Calculated properties

Calculations on diffusion of the interstitial F along the coincidence interface of tetragonal MoSi2(110) with β-Si3N4(0001) (matched at 3:1 surface cells, rotated by 29.9°, Si3N4 strained by 3.1% and 2.8%) with RPBE (remark: the same calculation in r2SCAN missed its lab check; an idealized interface; some host atoms leave their sites in the lowest form) yield an E_segr vs the same defect in bulk MoSi2 (<0 = bound) of -4.73 eV.

Calculations on diffusion of the pair of substitutional Mg and a vacancy on Si sites along the coincidence interface of tetragonal MoSi2(110) with Ti-terminated TiN(111) (matched at 4:9 surface cells, rotated by 0.1°, TiN strained by 0.9% and 0.6%) with GGA-PBEsol (remark: the same calculation in r2SCAN missed its lab check; an idealized interface; may be too low, as the bulk's cell is small) yield an E_segr vs the same defect in bulk MoSi2 (<0 = bound) of -1.37 eV.